First-principles data

Ca<sub>6</sub>AlSnO<sub>2</sub> in No. 225 (+3% (001) biaxial strain) was studied in SOGGA, where its density of states N(E) averaged over approximately E<sub>F</sub> ± 0.2 eV equals 0.435 states/eV per atom, its strain energy E<sub>s</sub> equals 7.421 meV/atom and its average in-plane stress (tensile positive) equals 1.951 GPa.